Simulation summary

ZnGaGeN3 (Cc) | r²SCAN+rVV10 | theoretical density: 6.12 g/cc | energy above the lowest-energy combination of other phases: 10 meV atom⁻¹ | energy of cohesion: 4.35 eV/atom
Sr2Ru2O7 (#227) | DFT-r2SCAN | theoretical density: 5.71 g/cc | energy above the lowest-energy combination of other phases: 81 meV atom⁻¹ | energy of cohesion: 5.17 eV/atom | N(EF): 0.22 per eV per atom
Zr3TiSb5 (#193) | DFT-r2SCAN | theoretical density: 7.58 g/cc | energy above the lowest-energy combination of other phases: 187 meV atom⁻¹ | energy of cohesion: 4.33 eV/atom | N(EF): 0.71 per eV per atom
TaNb2AuC2S (#160) | DFT-r2SCAN | theoretical density: 10.38 g/cc | energy above the lowest-energy combination of other phases: 65 meV atom⁻¹ | energy of cohesion: 6.75 eV/atom | N(EF): 0.48 per eV per atom
SrB2S4 (#125) | DFT-r2SCAN | theoretical density: 2.88 g/cc | energy of cohesion: 4.81 eV/atom
YMgZr3N5 (#12) | DFT-PBEsol | theoretical density: 6.29 g/cc | energy above the lowest-energy combination of other phases: 60 meV atom⁻¹ | N(EF): 0.17 per eV per atom
TcSn15Ge31Si16O (#1) | DFT-r2SCAN | theoretical density: 4.95 g/cc | energy above the lowest-energy combination of other phases: 142 meV atom⁻¹ | energy of cohesion: 3.91 eV/atom
Mg6ZnAlSbTe7 (#31) | r²SCAN+rVV10 | theoretical density: 4.05 g/cc | energy above the lowest-energy combination of other phases: 11 meV atom⁻¹ | energy of cohesion: 3.15 eV/atom